Calculated properties

## 3C-carborundum, Vac_C center, net spin 0 μB at charge +2 and 1 μB at charge +1
HISS + one-dimensional multiphonon theory with HSE06 coupling results
remark: the carrier changes its orbital on the way; such values missed their lab check badly, and real capture can be far faster
direct multiphonon capture cross-section at 300 K (hole capture at charge +1): 2.8e-23 cm²

## a Si vacancy with added 2 H near the interface of pseudomorphic Si0.75Ge0.25 on Si(001), 3.4 Å into the Si from interface 1
HISS results
remark: one site in one model; shallow levels aren't counted
stable charge with the Fermi level at the VBM of Si0.75Ge0.25: 1 e
stable charge with the Fermi level at the CBM of Si0.75Ge0.25: -1 e

## 6-atom palladium cluster on the (111) surface of rhodium, lowest form found, unreacted with the surface
r²SCAN+rVV10 results
remark: this method missed its lab check; a larger cell may hold a lower, longer shape; the program warned about an electronic state; the slab's magnetism may be an artefact; this method wrongly makes the bulk metal magnetic
energy per atom relative to the bulk metal: 0.28 eV

## CuCl2(001), reaction Cu(CNCH3)2* + 2 Cl* → Cu vacancy + CuCl2(CNCH3)2(g) at a top Cu atom (originally bonded to 4 Cl), 1.67 nm² cell
HSE06-D3(BJ)//r²SCAN+rVV10 results
remark: not checked against measurements; a lower magnetic state may exist; a state may be metastable; another spin state is close in energy; its electronic state is in doubt
desorption energy of the etch product: 2.49 eV

## the reaction N2H4* + F* → NH2NH* + HF* on Ru(0001) precovered with 11.8 F per nm², 1.02 nm² cell
optB88-vdW//rev-vdW-DF2 results
remark: the same calculation in rev-vdW-DF2 missed its lab check on clean surfaces' barriers; an adsorbed state may be short-lived
reverse activation barrier from the separately adsorbed products: 1.10 eV

## Al-doped ZnTe (F-43m, 5.6×10²⁰ cm⁻³, 3.12% of Zn sites substituted), periodic array of neutral dopants, at the undoped r2SCAN+rVV10 lattice, no spin-orbit coupling
HSE06 on r²SCAN geometries results
remark: this method missed its lab check
computed change in the band gap on doping (between the host-like band edges): -0.046 eV

## gaseous MoF5(NHtBu), name: (tert-butylamido)pentafluoromolybdenum
G0W0@ωB97X-D3(BJ)//ωB97X-D3(BJ) results
remark: not checked against measurements
binding energy of occupied level 19 (counted from the highest, with levels of like energy grouped): 17.3 eV
binding energy of occupied level 20 (counted from the highest, with levels of like energy grouped): 18.0 eV
binding energy of occupied level 21 (counted from the highest, with levels of like energy grouped): 19.6 eV
binding energy of occupied level 22 (counted from the highest, with levels of like energy grouped): 23.2 eV
binding energy of occupied level 23 (counted from the highest, with levels of like energy grouped): 25.2 eV
binding energy of occupied level 24 (counted from the highest, with levels of like energy grouped): 28.6 eV

## amorphous In-Ga-Zn oxide (In:Ga:Zn = 1:4:1), O atom (bonded to 1 In and 2 Ga at 1.92 to 2.04 Å), defect-free, quenched sample 6
r²SCAN results
remark: such values missed their lab check; a learned potential made the glass
quadrupole coupling C_Q of ¹⁷O: 4.22 MHz
field-gradient asymmetry η: 0.59